First-principles data

Task: estimate the HSE06+D3 result for trigonal Si3As2I3 (space group P-3, trigonal).
Answer: calculated bandgap 2.3 eV